Calculated properties

[GGA-PBEsol] Ge₃S₂Se₄, freestanding sheet: mean distance to the nearest neighbour = 2.474 Å, height between the outermost atoms = 3.027 Å, lattice constant a = 6.084 Å, mean distance from the Ge site to its 6 nearest neighbours = 2.502 Å
[PBE0] hexagonal ScYO₃ (P6₃/mmc, No. 194): theoretical band gap = 5.62 eV; vs measured: ScYO3 (phase not stated): band gap 5.8 eV (film, co-sputtered on Ge)
[PBE+D3(BJ)] In3GaSe4 (P3m1): mean electron effective mass = 0.07 m_e
[r²SCAN] half-Heusler lanthanum platinum bismuthide: shear modulus (Hill average) = 34.79 GPa, Young's modulus (Hill average) = 91.78 GPa, elastic constant C11 = 148.0 GPa, elastic constant C12 = 52.73 GPa, elastic constant C44 = 28.13 GPa, Poisson's ratio (Hill average) = 0.319